When an O atom (bonded to 1 In, 1 Ga and 1 Zn; 3.09 Å from the defect) at an O vacancy holding two H (charge +2; as one H on metal and a hydroxyl; the missing O was bonded to 2 In and 1 Zn; nearest metals In at 2.0 Å, In at 2.3 Å, Zn at 2.7 Å, Ga at 3.4 Å and Ga at 3.6 Å) in amorphous InGaZnO4 is calculated with LAK on r²SCAN geometries (remark: such values missed their lab check; a learned potential made the glass; the structure isn't a minimum in HSE06), the nuclear quadrupole coupling constant C_Q of ¹⁷O is 4.71 MHz.